Computed values

compound; symmetry; functional; result
SbOF; Ibam, orthorhombic; PBE; "ρ 5.92 g/cm^3; decomposition energy (negative if stable) 121 meV/atom; cohesive energy (E_coh) 3.98 eV/atom"
TaI3Cl2; P-1; HSE06; calculated band gap 2.03 eV